Calculated properties

r²SCAN gives Ti2Mo3Ni (Cm) (at 6 GPa) a density of states within about 0.2 eV of the Fermi level of 1.054 states/eV per atom.